Computed values

At the r2SCAN level, V3CoGaN (P213) shows a bulk modulus of 229 GPa.

At the AFQMC on cohesion (with the RPA's size correction) level, orthorhombic LiSi$_2$N$_3$ (Cmc2$_1$, no. 36) shows an AFQMC cohesive energy of 5.62 eV per atom and a relative correlation contribution to the cohesive energy of 36 %.

According to r2SCAN, monoclinic Bi$_2$Ba$_2$OSe$_4$ (P2$_1$/m, no. 11) has a computed minimum direct energy gap of 1.03 eV.

At the derived from diffusion Monte Carlo on cohesion (with LDA's fixed nodes) and from the RPA on formation and cohesion (on r2SCAN's orbitals) level, triclinic AlSi$_5$B$_{23}$ (P1, no. 1) shows a RPA underestimation of the cohesive energy of 0.38 eV per atom.